Computed values

compound & system & method & remark & activation energy E$_a$, referenced to the adsorbed state [eV] & E$_{TS}$ relative to the separated reactants [eV] \\
\hline
silanol-terminated alpha-cristobalite SiO$_2$ (101) surface, 4.9 OH nm⁻², all single silanols & etch step (*NH)2(*O)SiF + HF(g) + HF(g) → (*NH)(*O)SiF2···*NH2 + HF(g) (HF adding across the Si-N back bond, with a second HF as the proton's relay; NH in place of two of the site's O neighbours), 1.63 nm² cell & RPBE//r²SCAN+rVV10 & r2SCAN+rVV10 missed its lab check on barriers; a higher saddle may lie on the way; the saddle covers only a later part of the step & 0.43 & -0.08 \\